With r2SCAN+rVV10, we obtain for Cu (111) on Bi2Te2S (0001) a d_min (film–substrate) of 2.73 angstrom and an interfacial dipole energy of 0.821 eV.

With r2SCAN+rVV10, we obtain for YSe (100) on Sr3SiO (100) a d_min (film–substrate) of 2.84 angstrom and an interfacial dipole energy of 0.785 eV.

Calculations on TiRu (111) on AgScSe2 (10-10) with r2SCAN+rVV10 yield a d_min (film–substrate) of 2.55 angstrom and an interfacial dipole energy of -1.14 eV.

Calculations on Pd (111) on K2PtCl6 (110), fit 3 with r2SCAN+rVV10 yield a d_min (film–substrate) of 2.41 angstrom and an interfacial dipole energy of -0.104 eV.

With r2SCAN+rVV10, we obtain for Hf5Te4 (110) on AlGaN2 (100) [wurtzite (11-20)] a d_min (film–substrate) of 2.07 angstrom and an interfacial dipole energy of -0.706 eV.

Calculations on Pm-3m Sr3SnO(100) on Pnma GeSe(100), fit 2 with r2SCAN+rVV10 yield a d_min (film–substrate) of 3.12 angstrom and an interfacial dipole energy of -0.722 eV.

Calculations on PdSb2 (100) on LaOF (001) with r2SCAN+rVV10 yield a d_min (film–substrate) of 2.46 angstrom and an interfacial dipole energy of -0.199 eV.

With r2SCAN+rVV10, we obtain for AlPO4 (0001) on trigonal SiO2 (10-10), fit 2 a d_min (film–substrate) of 1.67 angstrom.

With r2SCAN+rVV10, we obtain for cubic NbN (100) on Ar (111) a d_min (film–substrate) of 3.33 angstrom and an interfacial dipole energy of 0.521 eV.

With r2SCAN+rVV10, we obtain for TiC (100) on MnTe (11-20) a d_min (film–substrate) of 2.06 angstrom and an interfacial dipole energy of 0.116 eV.

With r2SCAN+rVV10, we obtain for Ta (110) on orthorhombic BaTiO3 (010) a d_min (film–substrate) of 2.08 angstrom and an interfacial dipole energy of 1.38 eV.

Calculations on CsCl (110) on Si (100), fit 4 with r2SCAN+rVV10 yield a d_min (film–substrate) of 2.23 angstrom and an interfacial dipole energy of -2.48 eV.